Calculated properties

* reaction AlH(CH3)Cl* → AlH(CH3)* + Cl* on η2-CuAl(001): non-spin-polarized r²SCAN+rVV10//rev-vdW-DF2 in VASP (remark: the same calculation in rev-vdW-DF2 missed its lab check; these minima needn't be the lowest) forward barrier from the local minimum just before the transition state 0.425 eV, reverse barrier from the local minimum just after the transition state 0.362 eV
* SiH2F* → SiH2* + F* on NiSi(010): non-spin-polarized r²SCAN+rVV10//rev-vdW-DF2 in VASP (remark: the same calculation in rev-vdW-DF2 missed its lab check; these minima needn't be the lowest) forward barrier from the local minimum just before the transition state 0.078 eV, reverse barrier from the local minimum just after the transition state 0.809 eV
* reaction AlH3* + CuCl* → AlH3Cl* + Cu* on θ-CuAl2(101): non-spin-polarized r²SCAN+rVV10//rev-vdW-DF2 in VASP (remark: the same calculation in rev-vdW-DF2 missed its lab check; these minima needn't be the lowest) forward barrier from the local minimum just before the transition state 0.256 eV, reverse barrier from the local minimum just after the transition state 0.006 eV
* reaction SiFN(CH3)2* → N(CH3)2* + SiF* on C54-TiSi2(131): non-spin-polarized r²SCAN+rVV10//rev-vdW-DF2 in VASP (remark: the same calculation in rev-vdW-DF2 missed its lab check; these minima needn't be the lowest) forward barrier from the local minimum just before the transition state 0.405 eV, reverse barrier from the local minimum just after the transition state 0.039 eV